We ran DFT-PBEsol on SrCdO2 (P4/mmm, tetragonal) and found that its formation energy is -1.92 eV/atom.
We ran RPA@r²SCAN on Nb4B2PtSe (P-6m2, hexagonal) and found that its formation energy is -0.64 eV/atom.
We ran BLYP on Hf8Ru3Pt (P4/mmm) (remark: doubtful: it includes the strain energy of another functional's geometry) and found that its formation energy is -0.55 eV/atom.
We ran r²SCAN+D3(BJ)-ATM on Y4SeS2 (R-3m, rhombohedral) and found that its formation energy is -1.97 eV/atom.
We ran PET-OMat-S (machine-learned potential) on HgCd6S7 (R3m, rhombohedral) and found that its formation energy is -0.57 eV/atom.
We ran DFT-PBEsol on Ta4CoNi3Si4 (Pmm2) and found that its formation energy is -0.30 eV/atom.
When Ta2AgTe4 (P3m1, trigonal) is calculated with MACE-MPA-0 (machine-learned potential) (remark: doubtful: it includes the strain energy of another functional's geometry), the formation energy is -0.23 eV/atom.
We ran DFT (r2SCAN) on GdAgIn (P-62m, hexagonal) (remark: doubtful: it includes the strain energy of another functional's geometry) and found that its formation energy is -0.46 eV/atom.
When CdNi2Br6 (P-31m, trigonal) is calculated with SCAN (remark: doubtful: it includes the strain energy of another functional's geometry), the formation energy is -0.96 eV/atom.
We ran MS-B86bl on potassium astatide (P63/mmc, hexagonal) and found that its formation energy is -1.55 eV/atom.
We ran MACE-MPA-0 (machine-learned potential) on ZnGaAlO4 (I-4, tetragonal) and found that its formation energy is -2.25 eV/atom.
When Sc6ZnAl5 (Cmmm, orthorhombic) is calculated with DFT-PBEsol, the formation energy is -0.46 eV/atom.
We ran hybrid DFT (HSE06) on LaSbS (P4/nmm, tetragonal) (remark: doubtful: it includes the strain energy of another functional's geometry) and found that its formation energy is -1.78 eV/atom.
We ran DFT (r2SCAN) on CaTaNbRu3 (I4/mmm) (remark: doubtful: it includes the strain energy of another functional's geometry) and found that its formation energy is -0.28 eV/atom.
When Sc3PtGa5 (P-62m, hexagonal) is calculated with DFT (r2SCAN), the formation energy is -0.88 eV/atom.
We ran MACE-MPA-0 (machine-learned potential) on Cs2PtTe2 (Immm, orthorhombic) and found that its formation energy is -0.85 eV/atom.